Calculated properties

## BiGa$_7$Al$_{24}$N$_{32}$ (Cm), wavelength: 405, thickness: 1000, diameter: 30, bias: 2, gap: HSE06, bands: semilocal
AMSET (on r²SCAN's bands) results
electron mobility in the photodiode: 4.0 cm²/(V s)
hole drift mobility in the photodiode: 11.7 cm²/(V s)

## CuZn2GaTe4 (I-42m), wavelength: 450, thickness: 1000, diameter: 30, bias: 2, gap: HSE06, bands: semilocal
AMSET (on r²SCAN's bands) results
electron mobility in the photodiode: 668.9 cm²/(V s)
hole drift mobility in the photodiode: 118.0 cm²/(V s)